[DFT-PBE] ellisite (Tl3AsS3): mean electronic relative permittivity = 8.439, long-wavelength refractive index (mean over directions) = 2.905
[DFT-PBEsol] ScGa2AlO6 [R3]: mean electronic relative permittivity = 4.272, long-wavelength refractive index (mean over directions) = 2.067, birefringence (extraordinary less ordinary index) = -0.039